Computed values

Compound  Space group  Method  E_form [eV atom⁻¹]
BaZn(BO3)F  P-6  HSE06 hybrid DFT  -2.69
intermetallic SmPd2Ga  Pnma  r2SCAN meta-GGA  -0.92
LaMg2  P63/mmc  r2SCAN meta-GGA  -0.14
Y3GaTe2 (yttrium gallium telluride)  C2/m  r2SCAN meta-GGA  -1.33
BaGdAgTe3 (barium gadolinium silver telluride)  Cmcm  r2SCAN+rVV10  -1.48
CeInSb2 (cerium indium antimonide)  C222_1  r2SCAN+rVV10  -0.75
Tb2Pt9Ge3  C2/c  r2SCAN meta-GGA  -0.84
Gd3LuTa12O36  Cm  r2SCAN meta-GGA  -3.29
K2NaInP2 (potassium sodium indium phosphide)  Ibam  r2SCAN meta-GGA  -0.59
Mg3TiO4 (magnesium titanium oxide)  Pm-3m  r2SCAN meta-GGA  -2.77
SiTe  Cmc2_1  r2SCAN meta-GGA  -0.03
PdSe2  Pa-3  r2SCAN meta-GGA  -0.28